First-principles data

Formula	Space group	Case	Theory	Remark	Result	expt.
MnB<sub>2</sub>	P6/mmm	under biaxial strain of -3% in the (0001) plane	DFT (LDA)	-	magnetic moment 0.00 μ_B/atom	unstrained MnB2 (AlB2 type, P6/mmm): saturation moment per atom 0.0633 μB
GeSb<sub>2</sub>S<sub>4</sub>	-	sheet	DFT (r2SCAN)	doubtful	electron affinity 4.77 eV	-
GaCuSSe	Pmm2	under biaxial strain of -2% in the (001) plane	DFT (PBE)	-	V/N 20.7 Å^3/atom	-
C15 W<sub>2</sub>Zr	-	+2.4% uniaxial deformation along [111], cell otherwise fixed	EAM (force field)	-	E(ε) − E(0) 11.17 meV per atom; applied uniaxial stress (σ > 0 for tension) 7.827 GPa	-
Nb2Si3C5	P3m1	-	DFT (PBE)	-	N(E) within ~0.2 eV of E<sub>F</sub> 0.379 states/eV per atom	-
AlN	Fm-3m	+2% biaxial strain in the (111) plane, other dimensions held	DFT (PBEsol)	-	E(ε) − E(0) 14.24 meV per atom; avg. in-plane stress (+ = tension) 13.42 GPa	-
Ti3ReS8	P-6m2	on the lattice of Mo3ReS8	WC	-	magnetic moment 0.00 μ_B/atom	-
ilmenite-type SnMnO<sub>3</sub>	R-3	ε<sub>biax</sub> = +3% in the (0001) plane, all other strains zero	mBJ	-	maximum site-projected spin moment 4.627 μB	-